Computed values

When thermally activated ALD of rhodium on Rh(111) with [RhCp(η4-butadiene)] in the first half-cycle and H2O2 in the second (doses: 10 Pa for 2 s then 100 Pa for 10 s, with 5 s purges) is calculated with a mean-field microkinetic model on optB88-vdW//rev-vdW-DF2 (worse than guessing on published processes) (remark: this model missed its lab check; depends on steps whose barriers are unknown; the precursor already loosens a ligand as it lands; the model has no sink for the precursor's carbon, so any that stays limits growth; no growth of Rh, with solid C favoured; that may be false, as this functional puts deposition too far uphill), the net Rh growth per cycle (100 °C) is 0.00 atoms/nm².